DFT (r2SCAN) predicts that AlTa (P4/mmm, tetragonal) has a Θ_D (elastic) of 285.3 K. DFT (PBEsol) predicts that AuIn (P4/mmm, tetragonal) (relaxed from P4/mmm) has a Θ_D (elastic) of 148.5 K.